Compound	Space group	System	Theory	Remark	Result
ZrZnCu	P-6m2, No. 187	-	LDA	-	DOS within ~0.2 eV of E_F 0.548 states/eV per atom; avg. Fermi velocity v_F 4.363 10⁵ m/s
In4N2PAs	I-4, No. 82	-	SCAN+rVV10	-	cell volume per atom 20.3 Å³ per atom
In2Ga3N5	Imm2	-	PBEsol	-	B_0 162 GPa
YTaAs	I4/mmm, No. 139	+2.25% biaxial strain in the (001) plane, other dimensions held	HSE06	-	lowest zone-center optical phonon frequency (negative if imaginary) 115.4 cm^-1
Ti2Ge	I4/mmm, No. 139	-	LDA	doubtful: it includes the strain energy of another functional's geometry	formation energy -0.56 eV atom⁻¹
CdSn2Se3	P-3m1, No. 164	-	TPSS	doubtful: the gap is so narrow that the bands may be crossed or inverted	theoretical min. direct gap 0.095 eV
CsLi2VO4	I-42m, No. 121	-	MS2	-	theoretical min. direct gap 3.786 eV
Na3TeF	Pm-3m	+3.6% uniaxial strain along [111]	PBEsol	without LO-TO splitting	highest-frequency Γ mode without LO–TO splitting 225 cm^-1
Cs2NaRhF6	Fm-3m, No. 225	+4.5% biaxial strain in the (001) plane	r²SCAN50	-	theoretical band gap E_g 8.81 eV
3R-NbS2	R3m	+1% biaxial strain in the (0001) plane, other dimensions held	rVV10	-	lowest zone-center optical phonon frequency (negative if imaginary) 197.3 cm^-1
PdAu	C2/m, No. 12	-	HSE12s	-	theoretical band gap E_g 0.00 eV
ZrVMo	P3m1, No. 156	on the lattice of ZrNbMo	HSE06	-	DOS within ~0.2 eV of E_F 0.784 states/eV per atom; avg. Fermi velocity v_F 3.977 10⁵ m/s